DFT results

Within r2SCAN molecular dynamics, one impact of a neutral 15 eV He atom on pristine tungsten (100) surface (incident at 90° to the surface plane, undeflected path 1.87 and 0.60 Å from W atoms at the top and 1.5 Å below it, respectively, target temperature 0 K, depth increasing inward from the highest host atom) (remark: one trajectory, not a mean) is found to have a depth of the projectile (at 0.5 fs) of -2.97 Å, a depth of the projectile (at 2.9 fs) of -2.32 Å, a depth of the projectile (at 5.4 fs) of -1.67 Å, a depth of the projectile (at 7.9 fs) of -1.02 Å, a depth of the projectile (at 10.5 fs) of -0.38 Å and a depth of the projectile (at 13.4 fs) of 0.26 Å.